transition-state theory on ωB97M-V//r2SCAN+rVV10 predicts that the reaction O-H* + VOCl3 → O-VCl3(OH)* (addition across a double bond) on α-cristobalite SiO<sub>2</sub>(101) surface with a single-silanol density of 4.9 nm⁻² (surface cell area 1.63 nm²) (remark: not checked against measurements; a lower path may exist) has a lg(r/s⁻¹) per free surface site, gas → TS, 1 Torr, 100 °C of -10.0, a lg(r/s⁻¹) per free surface site, gas → TS, 1 Torr, 200 °C of -7.9, a lg(r/s⁻¹) per free surface site, gas → TS, 1 Torr, 300 °C of -6.5, a lg(r/s⁻¹) per free surface site, gas → TS, 1 Torr, 400 °C of -5.6, a log₁₀ of the first-order rate constant for reaction from the adsorbed state, in s⁻¹, at 100 °C of -3.4 and a log₁₀ of the first-order rate constant for reaction from the adsorbed state, in s⁻¹, at 200 °C of -0.2.